Computed values

We ran r²SCAN on MgAuGa2 (Cmcm) and found that its Ga–Ga nearest-neighbor distance is 2.57 angstrom, its NN Au–Ga separation is 2.65 angstrom and its NN Mg–Au separation is 2.72 angstrom.